Calculated properties

HSE run on silicon, Re substitutional (Re_Si), charge +1, spin 1, about Td symmetry, nucleus: Re with 4 Si at 2.41 Å, part of the defect and with the most spin (remark: transition-metal guests' couplings missed their lab check; a mean over unlike nuclei or directions; the orbital term is left out, and may be large) finished: isotropic ¹⁸⁷Re hyperfine coupling a = 23.4 MHz, axial ¹⁸⁷Re hyperfine coupling b (A∥ = a + 2b) = 0.00 MHz
r²SCAN on HSE06 geometries run on α-quartz silica, Re replacing Si (Re_Si), charge -1, spin 2, about C2 symmetry, nucleus: Re with 4 O at 1.95 to 1.98 Å, part of the defect and with the most spin (remark: transition-metal guests' couplings missed their lab check; the ground state is unsure; the orbital term is left out, and may be large) finished: isotropic ¹⁸⁷Re hyperfine coupling a = 1240 MHz, axial ¹⁸⁷Re hyperfine coupling b (A∥ = a + 2b) = -4.52 MHz